We ran hybrid DFT (HSE06) on Cd2ZnWO6 [P21/c] and found that its mean atomic volume is 11.6 A^3/atom. We ran DFT (r2SCAN) on La4PdPt3Si4 [Cc] and found that its mean atomic volume is 22.3 A^3/atom. When potassium thioarsenate (K3AsS4) [I-43m] is calculated with DFT (LDA), the mean atomic volume is 25.3 A^3/atom. We ran DFT (PBEsol) on CuSc4MnSe8 [R3m] and found that its mean atomic volume is 22.8 A^3/atom.